tetragonal Cu5 Pd2 Pt7 W2 in I-42m
functional: r2SCAN
average DOS within approximately ±0.4 eV of the Fermi level: 0.586 states/eV per atom

monoclinic Ca3 Cu3 Ga6 Si1 Sn2 in C2
functional: r2SCAN
average DOS within approximately ±0.4 eV of the Fermi level: 0.229 states/eV per atom

triclinic ordered Hf0.5Ti0.5ZrO in P1
functional: PBEsol
average DOS within approximately ±0.4 eV of the Fermi level: 0.407 states/eV per atom
energy relative to the Pm ordering with 46% unlike pairs: -0.908 meV/atom

trigonal Mn1 S2 Se4 Ta2 in P3m1, spins alternating (10-10) planes
functional: r2SCAN+rVV10
average DOS within approximately ±0.4 eV of the Fermi level: 0.458 states/eV per atom
largest on-site spin moment: 3.269 μ_B

triclinic ordered Hf0.25Zr0.75Si2 in P-1
functional: LDA
average DOS within approximately ±0.4 eV of the Fermi level: 0.277 states/eV per atom

hexagonal ordered Mo0.5W0.5N in P-6m2
functional: SCAN
average DOS within approximately ±0.4 eV of the Fermi level: 0.544 states/eV per atom

orthorhombic ordered Zr0.5Ti0.5Si in Pmm2, at 3 GPa
functional: LDA
average DOS within approximately ±0.4 eV of the Fermi level: 0.573 states/eV per atom

hexagonal Ag1 Cu1 In1 in P-6m2, at 9 GPa
functional: PBEsol
average DOS within approximately ±0.4 eV of the Fermi level: 0.204 states/eV per atom

orthorhombic ordered Ru2Si0.5Ge0.5 in Pmn21
functional: HSE06
average DOS within approximately ±0.4 eV of the Fermi level: 0.522 states/eV per atom

Mg5Ag6Pb in Immm
functional: r2SCAN+SOC
average DOS within approximately ±0.4 eV of the Fermi level: 0.251 states/eV per atom

monoclinic In4 Ni3 Pt1 Sr4 in Pm
functional: r2SCAN
average DOS within approximately ±0.4 eV of the Fermi level: 0.607 states/eV per atom

orthorhombic Ge1 Te5 in Cmcm
functional: r2SCAN+rVV10
remark: doubtful
average DOS within approximately ±0.4 eV of the Fermi level: 0.441 states/eV per atom

orthorhombic Ba1 Cd1 La1 Sr1 Te4 in Imma, Imma order with 100% unlike pairs
functional: HSEsol
average DOS within approximately ±0.4 eV of the Fermi level: 0.477 states/eV per atom

trigonal Fe2 La9 Sn3 in P-3m1
functional: BLYP
average DOS within approximately ±0.4 eV of the Fermi level: 0.796 states/eV per atom

RuMn in P4/mmm
functional: HSE06
remark: doubtful: it relaxed to a cell whose proportions differ from the given one's by over 8%
average DOS within approximately ±0.4 eV of the Fermi level: 0.505 states/eV per atom
spin polarisation of the electronic states near the Fermi level: -16.28 %
G_VRH: 43.27 GPa
polycrystalline Young's modulus (Hill): 117.8 GPa
largest on-site spin moment: 4.364 μ_B
Poisson's ratio (Hill): 0.361

cubic Sb1 Se2 in Pa-3
functional: TASK
average DOS within approximately ±0.4 eV of the Fermi level: 0.726 states/eV per atom

orthorhombic Ba1 Pd1 Sn2 in Pnma
functional: MGGAC
average DOS within approximately ±0.4 eV of the Fermi level: 0.393 states/eV per atom

monoclinic Co2 Ti5 in C2/c, at 10 GPa
functional: r2SCAN
remark: doubtful: the cell's symmetry or starting geometry may have kept it from a lower structure
average DOS within approximately ±0.4 eV of the Fermi level: 0.919 states/eV per atom

WTi3S7Te in Pm
functional: r2SCAN+rVV10
average DOS within approximately ±0.4 eV of the Fermi level: 0.490 states/eV per atom

orthorhombic indium monoarsenide in Cmcm
functional: LDA
average DOS within approximately ±0.4 eV of the Fermi level: 0.397 states/eV per atom

tetragonal Cd2 La5 Sn1 in I4/mcm, -1.2% biaxial strain in the (001) plane
functional: mBEEF
average DOS within approximately ±0.4 eV of the Fermi level: 1.215 states/eV per atom

rhombohedral Ag2 Au1 Ni3 Pd3 Sn6 in R3, -1% biaxial strain in the (10-10) plane
functional: r2SCAN
average DOS within approximately ±0.4 eV of the Fermi level: 0.333 states/eV per atom
strain energy: 1.965 meV/atom
mean in-plane normal stress in the tension-positive convention: -1.914 GPa

orthorhombic MnAl6, -1.6% uniaxial strain along [010]
functional: HSE06
average DOS within approximately ±0.4 eV of the Fermi level: 0.208 states/eV per atom
strain energy: 2.355 meV/atom
axial stress under uniaxial loading (tensile positive): -3.172 GPa

cubic Ag1 Cr4 Se8 Zn1 in F-43m
functional: LDA
average DOS within approximately ±0.4 eV of the Fermi level: 0.334 states/eV per atom
spin polarisation of the electronic states near the Fermi level: 69.98 %
largest on-site spin moment: 2.730 μ_B

orthorhombic tungsten silicide in Pnma, +1.6% biaxial strain in the (001) plane
functional: mBEEF
average DOS within approximately ±0.4 eV of the Fermi level: 0.097 states/eV per atom

trigonal ordered Sn1.5Si2.5GeC3 in P3m1
functional: r2SCAN+rVV10
average DOS within approximately ±0.4 eV of the Fermi level: 0.119 states/eV per atom

orthorhombic Al7 As1 N3 P3 in Imm2, on the lattice of Ga7N3P3As
functional: PBEsol
average DOS within approximately ±0.4 eV of the Fermi level: 0.053 states/eV per atom

monoclinic Hf1 S1 Se2 Ta1 Te1 in Pm
functional: vdW-DF-cx
average DOS within approximately ±0.4 eV of the Fermi level: 0.453 states/eV per atom

tetragonal Hf1 O4 W1 in P4/nmm, +2% biaxial strain in the (001) plane
functional: LDA
average DOS within approximately ±0.4 eV of the Fermi level: 0.666 states/eV per atom

cubic C3 Mn1 N3 Rb1 in Fm-3m, on the lattice of CsMnC3N3
functional: LDA
average DOS within approximately ±0.4 eV of the Fermi level: 0.245 states/eV per atom
spin polarisation of the electronic states near the Fermi level: -81.95 %
largest on-site spin moment: 1.353 μ_B

Ag4Ga4Se7Te in P3m1
functional: TASK
average DOS within approximately ±0.4 eV of the Fermi level: 0.379 states/eV per atom

rhombohedral O7 Pb4 S1 in R3
functional: LDA
average DOS within approximately ±0.4 eV of the Fermi level: 0.462 states/eV per atom